## LaBiFeAuO6 (Pc)
r2SCAN+U results
magnetic moment per atom: 0.00 Bohr magnetons per atom

## sodium iron oxide Na5Fe4O9 (No. 44)
r2SCAN+U results
magnetic moment per atom: 0.06 Bohr magnetons per atom

## CeCI (No. 12)
r2SCAN+rVV10 results
magnetic moment per atom: 0.00 Bohr magnetons per atom

## cobalt oxide Co7O12 (No. 148)
r2SCAN+rVV10 results
magnetic moment per atom: 0.37 Bohr magnetons per atom